1. bare ruthenium(0001), pentakis(dimethylamido)tantalum adsorbed on a full inhibitor layer of (dimethylamino)trimethylsilane (bound by SiMe3(NMe2) → SiC5H14N* + ½ H2; 1.9 per nm²), 1.57 nm² cell: r2SCAN+rVV10 (remark: not checked against measurements) ΔE_ads for the molecularly adsorbed state (negative = stable) -0.64 eV
2. zinc blende GaN co-doped with 4.17% Zn and 4.17% Si on the cation sites, stress-free, one quasi-random Ga44Zn2Si2N48 cell: LDA (remark: not checked against measurements) unit-cell edge length a 4.446 Å
3. Ir(111) with 1.0×10¹⁴ F/cm² on its terrace, etch step *Ir + *F → IrF(g) (the Ir is an adatom, and takes F from the terrace), 1.02 nm² cell: r2SCAN+rVV10 (remark: not checked against measurements; another form of the site takes a further ligand with no barrier; the open-shell product is less sure; the saddle may be that of another motion) maximum energy climb along the path through desorption, from any state to a later one 4.94 eV
4. AlIr in Pm-3m: RPBE on rescaled r2SCAN geometries (remark: not checked against measurements) bulk ballistic conductance per unit area along [011] at room temperature 0.321 ×10¹⁵ S/m²
5. one extra H2O molecule (intact or dissociated into two OH groups) in low-density a-InGaZnO4 (5.53 g/cm³), at a site beside a void where it rests at charge 0 as two hydroxyls, with O bonded to Ga at 1.94 Å, In at 2.27 Å, and O bonded to Zn at 1.94 Å, In at 2.09 Å: HSE06 (relaxed in HSE06) (remark: a learned potential made the glass; not checked against measurements, and a related check on crystals missed; one site in one model) total energy of the two-hydroxyl configuration minus that of the molecular configuration -0.52 eV
6. 3C-silicon carbide, lanthanum substituting for carbon: HSE06 (remark: not checked against measurements) lower end of the stable charge-state range 0.00 e
7. aqueous-phase reaction between H2O2 and SiH2(OH)(AsH2) forming H2O and SiH2(OH)(OAsH2), undissociated molecules at 1 mol/L in pure water, no explicit solvent: ωB97M-V/C-PCM//B3LYP-D4 (remark: checked against only a few measurements) ΔG_rxn at 25 °C -381.3 kJ/mol
8. C in Fd-3m, F on C's site, charge +2, spin 1/2, about C3v symmetry, nucleus: C with 1 F at 1.46 Å and 3 C at 1.51 Å, 2.93 Å from the atom with the most spin: HSE06 ¹³C hyperfine tensor eigenvalue with the smallest absolute value 2.22 MHz, intermediate-magnitude principal value of the ¹³C hyperfine tensor 2.22 MHz, ¹³C hyperfine tensor eigenvalue with the largest absolute value 19.0 MHz, core-polarization correction to the ¹³C Fermi-contact hyperfine coupling -6.33 MHz
9. reaction CH3C(N)NC(CH2)O* + O* → CH3C(N)NC(CH)O* + OH* on the Cu(111) surface: rev-vdW-DF2 (remark: this method missed its lab check) energy barrier measured from the isolated adsorbed reactants 1.16 eV
10. amorphous indium gallium zinc oxide with an atomic ratio of In:Ga:Zn = 5:1:6, O atom (bonded to 1 In, 1 Ga and 2 Zn; 2.49 Å from the defect) at interstitial H (charge -1; as H on metal; nearest metals Zn at 1.7 Å, Zn at 1.8 Å, In at 2.6 Å, In at 2.9 Å and Ga at 3.0 Å): r²SCAN (remark: not checked against measurements; a learned potential made the glass; usually not the lowest form at this charge; without the cell's charged background, about 0.2 eV higher per unit of positive charge; with the core hole its sign may differ) ΔE_B(O 1s, initial state) with respect to the pristine-film O average 0.37 eV, initial-state ΔBE(O 1s) vs. the same atom without the defect -0.17 eV
11. alpha-alumina, carbon substituting for oxygen: DD-RSH-CAM E_ZPL (hole capture, initial charge -1) 5.10 eV, reorganization energy for hole capture by the q = -1 defect 1.40 eV, mean energy of the phonons coupled to hole capture by a centre of charge -1 84 meV, lower bound on the electron–phonon coupling strength (Huang–Rhys S) for hole capture at defect charge -1 16.6, classical barrier for nonradiative hole capture in charge state -1 2.45 eV, PL peak position for radiative hole capture by the -1 charge state 3.70 eV
12. the reaction Nb(CH2)(CH3)2Cl2* → Nb(CH3)2Cl2* + CH2* on Si-terminated NbSi2(10-12): harmonic transition-state theory on optB88-vdW//rev-vdW-DF2 (remark: the same calculation in rev-vdW-DF2 missed its lab check on barriers; a bond is so stretched that an adsorbate may be little more than its pieces; the barrier may be far too high, as the path may not begin at the reactant's lowest pose) log10(k_1/s⁻¹), forward step, T = 200 °C 0.4, log10(k_1/s⁻¹), forward step, T = 300 °C 2.6, log10(k_1/s⁻¹), forward step, T = 400 °C 4.1